With r²SCAN+rVV10 on rev-vdW-DF2 geometries, we obtain for an ordered monolayer of the amine C18H39N (R-NH2 → RNH2*, R = octadecyl) on unfunctionalized Cu₂O(111) (remark: this kind of calculation missed its lab check; a non-stoichiometric surface may be more stable; at one density or more, not every molecule is bonded to the surface; at one density or more, includes a rearrangement of the surface) a packing density with the lowest energy per molecule (out of 3.23 and 4.84) of 3.23 molecules/nm².